Simulation summary

Within HSE06-D3(BJ)//r2SCAN+rVV10, the reaction O-H* + HfCpCl3 → O-HfCl3* + CpH (HfCpCl3 = trichloro(cyclopentadienyl)hafnium) at a full inhibitor layer of acetylacetone (enol) (bound by Hacac + OH* → C5H7O2* + H2O; 3.3 per nm²) on amorphous HfO2 with 6.7 OH/nm² (A = 1.19 nm² per cell) (remark: not checked against measurements; a surface atom is drawn up, over an unknown barrier; one patch of a glass that a learned potential made) is found to have an energy change of reaction from isolated reactants to adsorbed products of 0.39 eV and a ΔE_rxn (separated reactants → separated products) of 0.87 eV.
The reaction RuO4 → RuO3* + O* at a full inhibitor layer of (dimethylamino)dimethyl(octyl)silane (bound by SiMe2(nOct)(NMe2) → SiC12H28N* + ½ H2; 1.1 per nm²) on TiN (100), bare (A = 1.78 nm² per cell) was studied in rev-vdW-DF2//r2SCAN+rVV10 (remark: not checked against measurements; from a constrained structure, not a true saddle; other bonds change too), where its ETS relative to the separated reactants equals -7.32 eV and its TS energy on the inhibited surface relative to that on the uninhibited surface, each at its best site equals -1.71 eV.
The reaction Cl* + Hf(MeCp)2Me(OMe) → Me* + Hf(MeCp)2Cl(OMe) (Hf(MeCp)2Me(OMe) = methoxo(methyl)bis(methylcyclopentadienyl)hafnium) on α-cristobalite SiO2(101) with 4.9 Cl per nm² (1.63 nm² cell) was studied in rev-vdW-DF2//r2SCAN+rVV10 (remark: r2SCAN+rVV10 missed its lab check on barriers; a higher saddle may lie on the way), where its barrier height measured from the adsorbed state equals 1.06 eV and its ETS relative to the separated reactants equals 0.48 eV.
The reaction [C3H4F3S]* + HfCl4 → Cl* + [C3H4F3S]HfCl3 at a full inhibitor layer of CF3C2H4SH (bound by CF3C2H4SH → C3H4SF3* + ½ H2; 5.7 per nm²), less one molecule per cell, on Ru(0001) (clean surface) (surface cell area 1.57 nm², p = 10 Pa) was studied in transition-state theory on r2SCAN+rVV10 (remark: not checked against measurements; from a constrained structure, not a true saddle; the products lie above the transition state; the reference layer relaxed to a lower form; the separated products may be too high; the top may be a constrained point on the way into the layer; with estimated vibrations), where its log10(net TOF / s⁻¹) at 150 °C, without competing reactions equals -2.7, its log10(net TOF / s⁻¹) at 250 °C, without competing reactions equals -2.0 and its log10(net TOF / s⁻¹) at 350 °C, without competing reactions equals -1.7.